amorphous In-Ga mixed oxide with a molar In-to-Ga ratio of 1:2, O atom (bonded to 1 In and 2 Ga; 3.51 Å from the defect) at an O vacancy holding one H (charge +1; as H on metal; the missing O was bonded to 1 In and 2 Ga; nearest metals Ga at 1.7 Å, In at 2.0 Å, Ga at 2.6 Å, Ga at 3.3 Å and In at 3.4 Å)
functional: HSE06 on r²SCAN geometries
remark: such values missed their lab check; a learned potential made the glass
nuclear quadrupole coupling constant C_Q of ¹⁷O: 5.52 MHz